Q: What does transition-state theory with Eckart tunneling on PBE0-D3(BJ)//ωB97X-D3(BJ) give for the gas-phase abstraction W((CH3)3CN)2(N(CH3)2)2 + CH3 → W((CH3)3CN)2(CH3NCH2)(N(CH3)2) + CH4 (remark: not checked against measurements)?
A: The log10(k∞/cm³ molecule⁻¹ s⁻¹) at 100 °C is -15.7, the log10(k∞/cm³ molecule⁻¹ s⁻¹) at 200 °C is -15.3, the log10(k∞/cm³ molecule⁻¹ s⁻¹) at 300 °C is -15.0 and the log10(k∞/cm³ molecule⁻¹ s⁻¹) at 400 °C is -14.7.

Q: What does transition-state theory with Eckart tunneling on PW6B95-D3(BJ)//ωB97X-D3(BJ) give for the gas-phase protolysis SiHCl3 + HBr → SiBrCl3 + H2 (remark: the same calculation in ωB97M-V missed its lab check on rates)?
A: The log10(k∞/cm³ molecule⁻¹ s⁻¹) at 100 °C is -36.7, the log10(k∞/cm³ molecule⁻¹ s⁻¹) at 200 °C is -31.7, the log10(k∞/cm³ molecule⁻¹ s⁻¹) at 300 °C is -28.4 and the log10(k∞/cm³ molecule⁻¹ s⁻¹) at 400 °C is -26.1.

Q: What does transition-state theory with Eckart tunneling on ωB97M-V//ωB97X-D3(BJ) give for the gas-phase protolysis Rh(EtCp)(chd) + HCl → Rh(chd)Cl + EtCpH (EtCpH: 1-ethylcyclopentadiene, chd: 1,3-cyclohexadiene) (remark: this method missed its lab check on rates)?
A: The log10(k∞/cm³ molecule⁻¹ s⁻¹) at 100 °C is -26.2, the log10(k∞/cm³ molecule⁻¹ s⁻¹) at 200 °C is -23.5, the log10(k∞/cm³ molecule⁻¹ s⁻¹) at 300 °C is -21.8 and the log10(k∞/cm³ molecule⁻¹ s⁻¹) at 400 °C is -20.5.

Task: estimate the transition-state theory with Eckart tunneling on PBE0-D3(BJ)//ωB97X-D3(BJ) result for the gas-phase oxidative addition NbHCp2 + H2O → NbH2Cp2(OH) (remark: the same calculation in ωB97M-V missed its lab check on rates; needs a change of spin, so may be far slower; may be far slower at low pressure).
Answer: decadic logarithm of the infinite-pressure rate coefficient in cm³ s⁻¹ molecule⁻¹ for the singlet route at 100 °C -18.1, decadic logarithm of the infinite-pressure rate coefficient in cm³ s⁻¹ molecule⁻¹ for the singlet route at 200 °C -17.3, decadic logarithm of the infinite-pressure rate coefficient in cm³ s⁻¹ molecule⁻¹ for the singlet route at 300 °C -16.8 and decadic logarithm of the infinite-pressure rate coefficient in cm³ s⁻¹ molecule⁻¹ for the singlet route at 400 °C -16.3